HSE06 run on Co4RhNiAl6 in Imm2, -1% uniaxial deformation along [001] finished: density of electronic states g(E) within roughly 0.4 eV on either side of the Fermi level = 0.267 states/eV per atom, electron spin polarization in an energy window around E_F = 10.79 %, largest local spin magnetic moment μ_spin = 1.229 μB
r²SCAN run on Y3Cu4Ge4 in Immm finished: density of electronic states g(E) within roughly 0.4 eV on either side of the Fermi level = 0.217 states/eV per atom